Calculated properties

With HSE06 on r²SCAN geometries, we obtain for an H atom (of a hydroxyl; nearest O at 0.983 and 1.97 Å; its O has Ga at 1.92 Å (which has 4 O), Ga at 1.92 Å (4 O)) at interstitial H (charge -1; as a hydroxyl; nearest metals Ga at 2.3 Å, Ga at 2.4 Å, Ga at 3.0 Å, Ga at 3.0 Å and Ga at 3.1 Å) in amorphous InGaZnO4 of low density (5.53 g/cm³) (remark: such values missed their lab check, which had only other elements; a learned potential made the glass; metals trap two of the electrons, and in HSE06 such forms are almost never as stable as charge +1; includes a lasting rearrangement of the glass) a C_Q (e²qQ/h) of ²H of 0.242 MHz and an asymmetry η$_Q$ of the quadrupole coupling tensor of 0.10.

Calculations on the electron-induced dipolar dissociation of gaseous ZrCl$_3$(OAc) into Cl⁻ and ZrCl$_2$(OAc)⁺ with r²SCAN-D4//ωB97X-D3(BJ) (remark: not checked against measurements) yield a minimum energy thermochemically required for the reaction at 0 K of 7.87 eV.

With DFT (r2SCAN), we obtain for an O atom (bonded to 2 Ga and 2 Zn at 1.89 to 2.09 Å) in amorphous In-Ga-Zn oxide (In:Ga:Zn = 1:1:2) (defect-free, quenched sample 6) (remark: such values missed their lab check; a learned potential made the glass) a ¹⁷O QCC (C_Q) of 2.17 MHz and an asymmetry η$_Q$ of the quadrupole coupling tensor of 0.59.

Calculations on a lone Al ad-atom on Ni(111) with RPBE yield a minimum adatom–Ni distance at the TS of the lowest-barrier hop of 2.31 Å, a Δz from the clean surface's topmost atom, at the saddle point of the hop with the lowest activation energy of 1.85 Å, a q$_{Bader}$(TS), lowest-barrier hop of 0.92 e and a magnitude of the adatom's Hirshfeld spin moment at the transition state of the lowest-barrier hop of 0.10 Bohr magnetons.

Calculations on the CpRh(η4-C4H6)/NH$_3$ thermal ALD process for Rh on Rh(211) (doses: 10 Pa for 2 s then 100 Pa for 10 s, with 5 s purges) with a mean-field microkinetic model on rev-vdW-DF2 (worse than guessing on published processes) (remark: this model missed its lab check; every site acts as a step edge in the model; the precursor already loosens a ligand as it lands; the model has no sink for the precursor's carbon, so any that stays limits growth; rests on which adsorbates are assumed to crowd each other; the precursor may go on decomposing, so the real window may end far lower; the film may be impure) yield a minimum temperature of the ALD window, scanned from 50 to 400 °C of 375 °C.

With harmonic transition-state theory on rev-vdW-DF2, we obtain for the reaction Ti(CH3NCH2)(N(CH3)2)2(Cp)* → Ti(N(CH3)2)2(Cp)* + CH3NCH2* on N/Ti-terminated TiN(100) (remark: this method missed its lab check on barriers) a log10(k$_f$/s⁻¹) at 200 °C of -3.0, a log10(k$_f$/s⁻¹) at 300 °C of 0.0, a log10(k$_f$/s⁻¹) at 400 °C of 2.0 and a log10 of the backward rate constant in site⁻¹ s⁻¹ at 300 °C and unit coverages of -2.6.

With PBEsol on HSE06 geometries, we obtain for the mean line of the regular Zn atoms inside the amorphous In3GaZn2O8 in a stack of amorphous HfO2 on amorphous In3GaZn2O8 (remark: one small model of the interface) a standard deviation of the initial-state Zn 2p core-level shift across atoms of 0.28 eV.

Calculations on the gas-phase reaction of RhCl(PF3)2 with CH3CH2I giving the oxidative-addition product Rh(C2H5)ClI(PF3)2 with ωB97X-D3(BJ) yield a net atomic charge of Rh in the product from Hirshfeld population analysis of 0.21 e.